DFT results

When an O atom (bonded to 1 Ga and 2 Zn; 3.00 Å from the defect) at an O vacancy holding one H (charge +1; as H on metal; the missing O was bonded to 1 In, 1 Ga and 2 Zn; nearest metals Zn at 2.1 Å, Ga at 2.1 Å, In at 2.1 Å, Zn at 2.3 Å and Zn at 3.3 Å) in glassy InGaZnO$_4$ is calculated with HSE06 on r2SCAN geometries (remark: such values missed their lab check; a learned potential made the glass; the sign means little, as η is near 1), the ¹⁷O C_Q is -3.64 MHz.